Computed values

formula & symmetry & theory & remark & net moment [μB/atom] \\
\hline
B2Ga2O7Sr & #63 & HSE06 & - & 0.00 \\
GaSb3Ti2 & #115 & r2SCAN & - & 0.00 \\
Ba4H6O & #137 & r2SCAN & - & 0.00 \\
In4LaPd & #63 & r2SCAN & - & 0.00 \\
Ba2PtSi3 & #69 & r2SCAN & - & 0.00 \\
F8Mg3Na2 & #12 & r2SCAN+rVV10 & - & 0.00 \\
CuLa2O16RbW4 & #1 & HSEsol & - & 0.00 \\
CaLaGa3O7 & Cmm2 & HSE06 & - & 0.00 \\
spinel Al2Se4Zn & - & r2SCAN+rVV10 & - & 0.00 \\
Ba3Hg2O & #63 & r2SCAN+rVV10 & - & 0.00 \\
PdCdSb & F-43m & r2SCAN & - & 0.00 \\
Mn13Al4Ge2Sb2O28 & C2/m & r2SCAN+U & the magnetic order is undecided & 0.10 \\
O3Sn2 & #14 & r2SCAN & - & 0.00 \\
Ga9Mg3Ni2 & #71 & r2SCAN+rVV10 & - & 0.00 \\
PtSnSr & #62 & r2SCAN & - & 0.00 \\
N2WY & #62 & r2SCAN+rVV10 & - & 0.00 \\